{"compound": "Ag4TiTe4", "space_group": "I-42m", "method": "GGA-PBEsol", "B0 [GPa]": 48}
{"compound": "SrTeSO6", "space_group": "#146", "method": "r2SCAN+D3(BJ)-ATM", "volume per atom [Å³ per atom]": 21.6}
{"compound": "Cr5FeIr2N2", "space_group": "#139", "method": "r2SCAN meta-GGA", "remark": "doubtful", "spin polarization near the Fermi level [%]": 11.93}
{"compound": "CaScAu2Ga2", "space_group": "P-3m1", "method": "GGA-PBEsol", "wavenumber of the lowest-lying optical phonon at the Brillouin zone centre (negative if imaginary) [cm^-1]": 66.62}